Simulation summary

## Hf(NMe2)4 adsorbed on bare NiAl(110), coverage 1.08 per nm², intact
r²SCAN+rVV10 results
min. d(Hf–Ni), adsorbate Hf to surface Ni: 2.68 Å
min. d(N–Al), adsorbate N to surface Al: 1.99 Å
largest Hf-N bond length change upon adsorption: 0.301 Å
largest C-N bond length change upon adsorption: 0.032 Å